With r2SCAN, we obtain for Hf on Si's site next to interstitial O in alpha-quartz SiO2 in P3221 (charge -2) a Bader atomic charge at a single O site (distance to defect centre: 0.6 Å) of -1.47 e, a Bader atomic charge at a single Si site (distance to defect centre: 1.7 Å) of 3.23 e, a Bader atomic charge at a single O site (distance to defect centre: 1.9 Å) of -1.60 e, a Bader atomic charge at a single Si site (distance to defect centre: 2.3 Å) of 3.21 e, a mean QTAIM charge q(O) of 2 atoms 2.7 Å from the centre of the defect of -1.62 e and a mean QTAIM charge q(O) of 2 atoms 2.8 Å from the centre of the defect of -1.61 e.
With r2SCAN on r2SCAN+rVV10 geometries, we obtain for a surface O atom (bonded to Hf, and to C of the adsorbate; 0.4 Å above the adsorbate-free surface's top heavy atom) beside reacted acetic acid (split into C2H3O (on Hf and O) and OH (on Hf)) on pristine monoclinic HfO2(001) (surface concentration Γ = 0.95 nm⁻²) (remark: the surface is metastable, as it has a lower form; other products may be lower) an initial-state Bader charge of O (no core hole) of -1.29 e and an O Bader charge (core-hole state, incl. hole charge) of -0.75 e.
With r2SCAN, we obtain for Co at the Al position in α-Al2O3 (charge 0, atom: O with 3 Al at 1.86 to 1.98 Å and 1 Co at 1.93 Å, 1.9 Å from the defect) a ground-state partial charge on oxygen from Bader analysis of -1.50 e and a Δq_Bader(O) relative to the pristine bulk of 0.17 e.